| Formula | Functional | Valence band offset of the first layer with respect to the second layer [eV] | Theoretical band gap Eg of the first layer [eV] | Theoretical band gap Eg of the second layer [eV] |
|---|---|---|---|---|
| PbHfₓTi₁₋ₓO₃ (x = 0.25)–KTaₓNb₁₋ₓO₃ (x = 0.75) heterointerface, strained to BaHf₀.₅Ti₀.₅O₃ (001) | a dielectric-dependent hybrid + spin-orbit coupling | 0.818 | 2.460 | 3.251 |